r2SCAN predicts that Hf₃NbO₈ in P2/m (under uniaxial strain of +2% in the [010] direction) has a maximum distance from Hf to its first-shell neighbors of 2.100 angstrom and a strain averaged over the two transverse directions of -0.660 %. PET-OMat-S (machine-learned potential) predicts that AlLi₅N₂Te in P4/mmm has a C44 of 16.21 GPa. PBE predicts that CNNbTa in Pm has a density of states within about 0.2 eV of the Fermi energy of 0.576 states/eV per atom. PBE predicts that Sn2Ge5Pb in P3m1 has a formation enthalpy of 0.15 eV per atom. PBEsol predicts that HfKLaO₆Ti in F4̄3m (pressure: 6 GPa) (remark: doubtful) has a hole effective mass m_h* harmonically averaged over directions of 1.251 m_e. r2SCAN predicts that RhCu5Al6 in Pmmm has a formation enthalpy of -0.38 eV per atom. GLLB-SC predicts that Hf₂NaO₆Sc in I4̄2m (pressure: 4 GPa) has a hole effective mass m_h* harmonically averaged over directions of 1.652 m_e. PBEsol predicts that ordered InP₀.₂₅As₀.₇₅ in Pmm2 ((001) in-plane biaxial strain of +1.2%) has a unit-cell parameter a of 4.322 angstrom, a unit-cell edge length b of 8.656 angstrom, a cell parameter along the c axis of 5.941 angstrom, a mass density of 5.342 g/cm^3, an average nearest-neighbor distance ⟨d_NN⟩ of 2.604 angstrom and a minimum first-shell distance around As of 2.637 angstrom. PBEsol gives CdPbSe₂ in R3m a hole effective mass m_h* harmonically averaged over directions of 0.558 m_e. PBEsol gives Al₈CuIr₂Pt in C222 (under uniaxial strain of +2.4% in the [001] direction) (remark: doubtful: the average over energy may be far from the value at the Fermi level itself, and can even change the other way) a density of states within about 0.4 eV of the Fermi energy of 0.426 states/eV per atom. r2SCAN+rVV10 predicts that CuIn2SnO6 in P-6m2 (at 10 GPa) (remark: doubtful: the average over energy may be far from the value at the Fermi level itself, and can even change the other way) has a density of states within about 0.2 eV of the Fermi energy of 0.108 states/eV per atom and a degree of spin polarisation around E_F of -40.13 %. LDA gives CdMg₄O₆Zn in P2/m an electron effective mass m* of 0.29 m_e.